{"formula": "Al4 Ga2 N3 P3", "sg": "P3m1", "case": "Sn-for-Ga substitution (Sn_Ga) (4-fold site), 1/8 substitution", "xc": "r2SCAN+D3(BJ)", "remark": "doubtful", "substitution energy E_sub [eV]": 2.1}
{"formula": "α-Ta2C", "case": "In-for-Ta substitution (In_Ta), 1/18 substitution", "xc": "r2SCAN+SOC", "remark": "doubtful: it includes the strain energy of another functional's geometry", "substitution energy E_sub [eV]": 3.5}
{"formula": "ordered Ga0.25Al0.75Sb", "sg": "P3m1", "case": "Si-for-Ga substitution (Si_Ga), 1/4 substitution", "xc": "r2SCAN", "substitution energy E_sub [eV]": 1.6}
{"formula": "B11 TiAu", "sg": "P4/nmm", "case": "Bi-for-Au substitution (Bi_Au), 1/16 substitution", "xc": "PET-OMAD-S (machine-learned potential)", "substitution energy E_sub [eV]": 1.5}
{"formula": "Co4 Ir1 Ti1", "sg": "F-43m", "case": "Cu-for-Co substitution (Cu_Co), 1/16 substitution", "xc": "PET-OMat-S (machine-learned potential)", "substitution energy E_sub [eV]": 0.5}
{"formula": "Cu2 Sr2 Zn1", "sg": "C2/m", "case": "Li-for-Cu substitution (Li_Cu), 1/14 substitution", "xc": "SOGGA", "remark": "doubtful: it includes the strain energy of another functional's geometry", "substitution energy E_sub [eV]": 0.1}
{"formula": "C1 P1 Ru2 Y1", "sg": "C2/c", "case": "Ca-for-Y substitution (Ca_Y), 1/6 substitution", "xc": "BEEF-vdW", "remark": "doubtful: it includes the strain energy of another functional's geometry", "substitution energy E_sub [eV]": 1.0}
{"formula": "Ba4Ir2O9", "sg": "P-3m1", "case": "Br substituting for O (5-fold site), 1 in 18", "xc": "HSE06", "remark": "doubtful: it includes the strain energy of another functional's geometry", "substitution energy E_sub [eV]": 0.4}
{"formula": "As3 In7 P3 Sb1", "sg": "Imm2", "case": "Te-for-P substitution (Te_P) (site 2 of 3), 1/6 substitution", "xc": "r2SCAN+SOC", "remark": "doubtful: it includes the strain energy of another functional's geometry", "substitution energy E_sub [eV]": 0.7}
{"formula": "P1 Pd2", "sg": "Fm-3m", "case": "Pt-for-Pd substitution (Pt_Pd), 1/16 substitution", "xc": "SCAN+rVV10", "remark": "doubtful: it includes the strain energy of another functional's geometry", "substitution energy E_sub [eV]": 0.1}
{"formula": "As2 Ba2 Ge1", "sg": "P21/c", "case": "Se-for-As substitution (Se_As) (site 2 of 2), 1/16 substitution", "xc": "PET-OMat-S (machine-learned potential)", "substitution energy E_sub [eV]": -1.1}
{"formula": "kesterite Cu2ZnSnSe4", "sg": "I-4", "case": "Pt-for-Sn substitution (Pt_Sn), 1/5 substitution", "xc": "PET-OMat-S (machine-learned potential)", "substitution energy E_sub [eV]": 1.5}